Simulation summary

At the r²SCAN+rVV10 level, a loss peak (mostly the O-H stretch of weakly hydrogen-bonded OH bonded to Si; the 3rd highest in wavenumber of 3 such) in the infrared difference spectrum (after less before, reacting groups only, field normal to the surface, 20 cm-1 line width) of the step O-MoOCl3* + NH3 → O-MoOCl2(NH2)* + HCl (earlier: MoOCl4 binds at O-H and loses Cl as HCl) on α-cristobalite SiO2(101) with a single-silanol density of 4.9 nm⁻² (1.6 nm² supercell) (remark: not checked against measurements; the product may have lower forms) shows a loss of infrared intensity per cell, expressed as that of a single line of equal height of 16 km/mol.